| formula | symmetry | system | functional | remark | result |
|---|---|---|---|---|---|
| phosphenic fluoride | P212121, no. 19 | - | r²SCAN | - | refractive indices for light polarised (along a) 1.549; refractive indices for light polarised (along b) 1.472; refractive indices for light polarised (along c) 1.544 |
| F8SiSn2 | C2/m, no. 12 | electron transport | r²SCAN+SOC | - | Seebeck coefficient at 900 K (doping 1e+18 per cm³) -761 μV/K; Seebeck coefficient at 900 K (doping 1e+19 per cm³) -563 μV/K; Seebeck coefficient at 900 K (doping 1e+20 per cm³) -364 μV/K; Seebeck coefficient at 900 K (doping 1e+21 per cm³) -163 μV/K |
| Sr2LaNbN4 | Pmn21 | - | r²SCAN | - | static permittivity 14.3 |
| CdMg2Te3 | Cc, no. 9 | valence-band holes | HSE06+SOC | - | Seebeck coefficient at 600 K (doping 1e+18 per cm³) 614 μV/K; Seebeck coefficient at 600 K (doping 1e+19 per cm³) 416 μV/K; Seebeck coefficient at 600 K (doping 1e+20 per cm³) 226 μV/K; Seebeck coefficient at 600 K (doping 1e+21 per cm³) 76 μV/K |
| C12H10Cl2HgN2O4 | P-1, no. 2 | electron transport | HSE06+SOC | The electrons are so heavy that they may hop rather than move in bands, which the calculation assumes | Seebeck coefficient at 900 K (doping 1e+18 per cm³) -761 μV/K; Seebeck coefficient at 900 K (doping 1e+19 per cm³) -563 μV/K; Seebeck coefficient at 900 K (doping 1e+20 per cm³) -365 μV/K; Seebeck coefficient at 900 K (doping 1e+21 per cm³) -171 μV/K |
| HfN2OZr | I4mm, no. 107 | - | r²SCAN | - | strongest infrared line 433 cm-1; strongest infrared line's intensity 6822 km/mol; total infrared intensity 9172 km/mol; highest polar longitudinal frequency 943 cm-1 |
| rubidium tetratitanate | C2/m, no. 12 | - | r²SCAN | - | electronic permittivity 4.10; ionic permittivity 14.5; refractive index 2.03; birefringence 0.271; reflectance below the gap 0.115; electronic polarisability 25.4 Å³ per formula unit |
| CsMnSe3Sm | Cmcm, no. 63 | - | r²SCAN+rVV10 | - | nearest neighbours (Mn–Se) 2.49 Å; nearest neighbours (Sm–Se) 2.92 Å; nearest neighbours (Cs–Se) 3.62 Å |